First-principles data

According to r²SCAN ΔSCF on r²SCAN+rVV10 geometries, a Ge atom (in C6H18Cl2GeSbSi2; bonded to 2 Cl and Sb, and to O of the surface) of the adsorbed product of the step O-GeCl3* + Sb(SiMe3)3 → O-GeCl2(Sb(SiMe3)2)* + SiMe3Cl (earlier: GeCl4 binds at O-H and loses Cl as HCl) on silanol-terminated SiO2 (α-cristobalite, (101) face) with 4.9 single ≡Si–OH sites per nm² (coverage 0.61 per nm²) (remark: its lab check passed, but had no case like this; a 3p hole stands in for the 3d one; the product may have lower forms; less sure, as electrons probably drifted into a level that the hole pulls down) has a Ge 3d5/2 binding energy (referenced to the vacuum level of the adsorbate-free surface, calibrated to one measured line) of 37.37 eV.

According to HSE06 ΔSCF on r²SCAN+rVV10 geometries, a surface Ge atom (bonded to 3 Ge, and to Cl of the adsorbate; 0.5 Å below the adsorbate-free surface's top heavy atom) beside the adsorbed product of the step SiCl3* → SiCl2* + Cl* (earlier: Si2Cl6 dissociates at its bond to SiCl3; SiCl3 = trichlorosilyl) on clean Ge(100)-p(2×2) with buckled dimers (coverage 0.78 per nm²) (remark: its lab check passed, but had no case like this; a 3p hole stands in for the 3d one; the product may have lower forms) has a Ge 3d5/2 binding energy (referenced to the vacuum level of the adsorbate-free surface, calibrated to one measured line) of 34.33 eV and a Ge 3d5/2 core-level shift with respect to the substrate line of 0.51 eV.

At the HSE06 ΔSCF on r²SCAN+rVV10 geometries level, a surface Ge atom (bonded to H and 2 Si, and to C of the adsorbate; 1.4 Å below the adsorbate-free surface's top heavy atom) beside reacted C2H4 (inserted into a surface Ge-Si bond) on dimerized (100) face of Si0.5Ge0.5, each dimer carrying OH on its silicon atom and H on its germanium atom, with the OH groups zigzagging from side to side along the row (coverage 0.82 per nm²) (remark: one random arrangement of the alloy; a 3p hole stands in for the 3d one; other products may be lower) shows a Ge 3d5/2 binding energy (referenced to the vacuum level of the adsorbate-free surface, calibrated to one measured line) of 33.82 eV and a Ge 3d5/2 core-level shift with respect to the substrate line of 0.40 eV.

According to HSE06 ΔSCF on r²SCAN+rVV10 geometries, a Ge atom (in GeH3; bonded to 3 H, and to N of the surface) of reacted GeH4 (split into GeH3 (on N and Si) and H (on Si)) on bare β-Si3N4(0001) (coverage 0.67 per nm²) (remark: its lab check passed, but had no case like this; the surface is metastable, as it has a lower form; a 3p hole stands in for the 3d one; other products may be lower) has a Ge 3d5/2 binding energy (referenced to the vacuum level of the adsorbate-free surface, calibrated to one measured line) of 37.41 eV.